Calculated properties

zinc-blende GaAs (space group F$\bar{4}$3m, No. 216), N-on-As substitution next to Ga on the As site, minimum-energy configuration at every charge state by DD-r2SCAN → relaxation volume in charge state -2 with the Fermi level at the valence band maximum -23.2 Å3, defect relaxation volume in charge state -2 at E$_F$ = E$_{CBM}$ -59.5 Å3, lower bound over defect orientations of the formation energy change per unit tensile biaxial strain in the (001) plane, charge -2, Fermi level at VBM 119 meV/%, maximum dE_f/dε over defect orientations for biaxial tensile strain in the (001) plane, q = -2, E$_F$ at the VBM 133 meV/%, dE_f/dε for uniaxial stress ∥ [110] (ε > 0 in tension, q = -2, E$_F$ = E$_{VBM}$, min. over orientations) 52 meV/%, upper limit over orientations of the formation energy vs. tensile strain slope, uniaxial stress along [110], charge -2, Fermi energy at the valence band edge 71 meV/%
SiO2 on Si(001) (model 3), Si vacancy with added 3 H (charge +1; 3.3 Å into the Si from the interface; nearest its centre are H at 1.1 Å, H at 1.2 Å and H at 1.2 Å) in a stack by PBEsol on HSE06 geometries (remark: atoms' shifts narrowly missed their lab check; one small model of the interface) → change in Si 2p binding energy on introducing the defect (initial-state model, 2-atom average for the lower-valued of 2 kinds of site 3.9 Å from the defect centre) 0.15 eV, defect-induced initial-state Si 2p binding-energy shift for one atom 3.9 Å from the defect center (higher-valued of 2 site types at that distance) 0.22 eV, defect-induced Si 2p core-level binding energy shift (initial-state approximation, single atom at 4.0 Å from the defect centre, lower-valued of 2 groups there) 0.16 eV, defect-induced initial-state Si 2p binding-energy shift for one atom 4.0 Å from the defect center (higher-valued of 2 site types at that distance) 0.46 eV, O 1s ΔBE due to the defect (initial state, single atom, r = 4.1 Å from the defect centre) 0.20 eV, mean initial-state Si 2p core-electron binding energy shift (ΔCEBE) induced by the defect on 3 atoms lying 4.1 Å from its centre 0.14 eV
gaseous AuF3, name: gold trifluoride by binary-encounter-Bethe (BEB) theory on G0W0 levels//ωB97X-D3(BJ) (remark: not checked against measurements) → total electron-impact ionization cross section at 200 eV 8.12 Å², total electron-impact ionization cross section at 500 eV 5.34 Å², total electron-impact ionization cross section at 1000 eV 3.39 Å²
Al(N(CH$_3$)$_2$)I* ⟶ Al(N(CH$_3$)$_2$)* + I* over the Al termination of D023-type ZrAl$_3$(110) by r2SCAN+rVV10//rev-vdW-DF2 (remark: this method puts whole depositions too far uphill) → reaction energy relative to isolated adsorbed species, without coadsorbate interactions 0.31 eV
hexagonal Ga1 N1 (space group P6$_3$mc, No. 186), interstitial nickel at an undissociated basal-plane screw dislocation, Burgers vector 1/3⟨11-20⟩, line along ⟨11-20⟩, core structure: shuffle set, in the middle of a six-membered ring, one defect per 12.7 Å of line by r2SCAN (remark: not checked against measurements) → Fermi level above the bulk VBM at which the defect at the core changes between charge states +2 and +1 0.50 eV, Fermi level above the bulk VBM at which the defect at the core changes between charge states +1 and 0 1.32 eV, Fermi level above the bulk VBM at which the defect in the bulk changes between charge states +2 and +1 0.74 eV, Fermi level above the bulk VBM at which the defect in the bulk changes between charge states +1 and 0 1.49 eV
zinc-blende GaSb (space group F$\bar{4}$3m, No. 216), Pt-on-Ga substitution by HSE06 (remark: an unsure finite-size correction; spin-orbit coupling matters here, and is left out; less sure for a partly filled d or f shell; a charge may not be stable) → (2-/1-) double acceptor level above the valence band 0.72 eV, (2-/1-) double acceptor level below the conduction band 0.16 eV
shorted capacitor of (0001)-oriented wurtzite-type GaN with (001)-oriented, RuO$_2$-terminated SrRuO$_3$ electrodes, 8 cation planes, cubic perovskite SrRuO$_3$ electrodes strained to the film, single domain by RPBE on r2SCAN+rVV10 geometries (remark: not checked against measurements; an electrode reconstructed; an interface reacted; a band edge may be pinned at the Fermi level) → electric field in the film perpendicular to the interfaces (positive in the polarisation direction) -6.1 MV/cm
a parallel bilayer of GaSe-type AlSe on ZrS2 sliding from AbC AbbA to AbC BccB stacking, sites lettered from the bottom, anions in capitals, strained to a common lattice by rev-vdW-DF2 (remark: not checked against measurements) → unit-cell parameter 3.707 Å, change in the electrostatic potential jump, upper minus lower vacuum -33.3 mV, switchable 2D polarisation (half the magnitude of the change in vertical dipole per unit area) 0.148 pC/m